Computed values

Formula, System, Functional, Remark, Result
"SiO2 (amorphous, 4.1 surface OH per nm²)", "N atom (in C8H25N4Sn; bonded to H, 2 C and Sn) of reacted Sn(NMe2)4 (turned into C8H25N4Sn (with H from the slab, on O)), surface coverage 0.69 nm⁻²", PBEsol ΔSCF on r2SCAN+rVV10 geometries, "not checked against measurements; one small patch, and a learned potential made the glass; the surface is metastable, as it has a lower form; other products may be lower", N 1s CLS w.r.t. N coordinated to 2 C and 1 Sn in a free Sn(NMe2)4 molecule 2.28 eV
β-Si3N4(0001) with 6.0 NH2 and 6.0 NH per nm², "N atom (in C4H15HfN4; bonded to 2 H and N; accepting an H bond from N) of the adsorbed product of the step N-Hf(NMe2)3* + N2H4 → N-Hf(NMe2)2(NHNH2)* + HNMe2 (earlier: Hf(NMe2)4 binds at N-H and loses NMe2 as HNMe2), coverage 0.67 per nm²", HSE06 ΔSCF on r2SCAN+rVV10 geometries, not checked against measurements; the product may have lower forms, N 1s XPS chemical shift referenced to the N atom bonded to N and 2 H in the free N2H4 molecule -2.18 eV